{"compound": "Ru(0001) with a quarter monolayer of atomic oxygen adsorbed at hcp hollows in a (2×2) arrangement", "system": "surface Ru atom (bonded to 9 Ru, and to S of the adsorbate; 1.2 Å below the adsorbate-free surface's top heavy atom) beside intact adsorbed MeSH, coverage 0.99 per nm²", "method": "r2SCAN on r2SCAN+rVV10 geometries", "ground-state QTAIM charge of Ru [e]": 0.04, "Bader charge on Ru in the core-hole state, including the charge of the hole [e]": -0.26}
{"compound": "clean RuAl(110)", "system": "surface Ru atom (bonded to 6 Al and 4 Ru, and to 2 C and Co of the adsorbate; 0.2 Å above the adsorbate-free surface's top heavy atom) beside intact adsorbed dicobalt hexacarbonyl tert-butylacetylene, coverage 1.00 per nm²", "method": "r2SCAN on r2SCAN+rVV10 geometries", "remark": "at best metastable, as a reacted form is lower", "ground-state QTAIM charge of Ru [e]": -0.93, "Bader charge on Ru in the core-hole state, including the charge of the hole [e]": -0.95}
{"compound": "niobium monocarbide (NbC)", "space_group": "Fm3̄m", "system": "vacancy-assisted Ru migration, on Nb's site, paired with a vacancy of Nb", "method": "r2SCAN", "Q_Bader(Ru), lowest-energy state [e]": 0.70, "magnetic moment of the ruthenium atom in the minimum-energy configuration [Bohr magnetons]": 0.0, "defect relaxation volume in the ground state [Å³]": -5.1, "closest Ru-C contact in the lowest-energy structure [angstrom]": 2.18}
{"compound": "amorphous SiO2 with 2.1 OSiMe3 and 2.1 OH per nm²", "system": "Ru atom (in O4Ru; bonded to 4 O) of reacted RuO4 (turned into CH3O4Ru (with CH3 from the slab, on Si)), coverage 0.69 per nm²", "method": "r2SCAN on r2SCAN+rVV10 geometries", "remark": "one small patch, and a learned potential made the glass; the surface is metastable, as it has a lower form; other products may be lower; less sure, as electrons probably drifted into a level that the hole pulls down", "Bader charge on Ru in the core-hole state, including the charge of the hole [e]": 1.51, "Bader electrons gained by the adsorbate upon core-hole creation (overestimates the charge transfer)": 0.47}
{"compound": "excess Ru atom in non-crystalline Si₃N₄", "system": "charge 0, mean over cells", "method": "r2SCAN", "remark": "a learned potential made the glass; the guest binds to a flaw of the glass in some cells", "Bader charge of Ru in the initial state of the migration [e]": 0.09, "initial-state total magnetic moment for migration [Bohr magnetons]": 1.5, "nearest-neighbour distance of Ru in the initial state of migration [angstrom]": 2.09, "network deformation energy of the glass in the initial configuration of the diffusion hop [eV]": 3.46}
{"compound": "molybdenum monocarbide (MoC)", "space_group": "P6̄m2", "system": "vacancy-assisted Ru migration, on C's site, paired with a vacancy of C", "method": "r2SCAN", "QTAIM (Bader) net atomic charge of Ru at the saddle point [e]": -0.68, "local magnetic moment on Ru in the transition state [Bohr magnetons]": 0.02, "relaxation volume at the saddle point [Å³]": 15.5, "shortest Ru-C interatomic distance at the saddle point [angstrom]": 2.17, "shortest Ru-Mo interatomic distance at the saddle point [angstrom]": 2.28}